Compound	System	Functional	Remark	Segregation energy relative to a substitutional site in bulk TiN (negative = favorable segregation) [eV]
Cu substituting for Ti at the Σ5 (210)[001] symmetric tilt grain boundary in rock-salt TiN	solute on the roomiest Ti site, 0.80 nm² of boundary per solute atom	r2SCAN	not checked against measurements	-0.88